DFT results

crystal	symmetry	theory	density of states at the Fermi level [per eV per atom]
CrPd15Zn4	P4/mmm	r²SCAN	1.03
Pd5Au7	C2/m	r²SCAN	0.40
Ca2YS3	Immm	r²SCAN	0.28
Y5IrZn4	P4/mmm	r²SCAN	0.73
Cu2NiGaS4	I-42m	r²SCAN	0.37
BaPd2Al9	P6/mmm	r²SCAN	0.32
Sc4Ru2PtSn	R-3m	r²SCAN	0.38
ZrNbAs	Pnma	r²SCAN	0.46
CeNi3	P63/mmc	r²SCAN	0.91
SrAuSn4	Cmcm	r²SCAN	0.41
V3Co4Zn	P4/mmm	r²SCAN	0.67
Mg3In3Sn	P63/m	r²SCAN	0.45
W2Fe	I4/mcm	r²SCAN	0.65
LaYCuZn	F-43m	r²SCAN	0.66
YCuGa	P63/mmc	r²SCAN	0.52
La3RhPt2In3	P-62m	r²SCAN	0.72
YMgNi2	Amm2	r²SCAN	0.57
V8CrMn2	C2/m	r²SCAN	1.06
La3Ru2Sn7	Cmmm	r²SCAN	0.56
ordered YIn0.8Ga0.2	P4/mmm	r²SCAN	0.45
SrAu2P	I-4m2	r²SCAN	0.52
ZrNiZn2	Pmmn	r²SCAN	0.57
Ni5Ga	Cmmm	r²SCAN	0.74
Ca2ZnAl7	P4mm	r²SCAN	0.23